Zn-decorated Σ3 (112)[1-10] coherent twin boundary of bcc W, substitutional solute on the W site, 2.71 atoms nm⁻² / DFT-r2SCAN / shortest Zn–W interatomic distance: 2.70 Å / Bader partial charge on the Zn solute: -0.07 e / expansion normal to the boundary relative to the clean boundary: -0.04 Å